## ZnTcZrLu [P4mm]
r2SCAN+rVV10 results
volumetric mass density: 9.47 g/cc
ΔE vs. competing phases: 37 meV/atom
atomization energy per atom: 5.08 eV atom⁻¹
D(EF): 0.68 per eV per atom

## MgK₂Rb₂P₂ [R3̄m]
DFT-HSE06 results
calculated lowest direct bandgap: 1.25 eV

## AgBiS2 [R-3m]
r2SCAN with spin-orbit coupling results
VBM spin splitting (r2SCAN): 0.000 meV
Rashba parameter at the VBM (r2SCAN): 0.00 eV Å
r²SCAN spin-splitting energy ΔE at the CBM: 0.000 meV
CBM Rashba splitting parameter calculated with r²SCAN: 0.00 eV Å
r2SCAN VBM valley splitting: 0.000 meV

## Rb₃Nb₃O₁₂B₂ [P31m]
DFT-r2SCAN results
remark: without LO-TO splitting
highest phonon wavenumber at q = 0 (without LO–TO splitting): 1292 cm⁻¹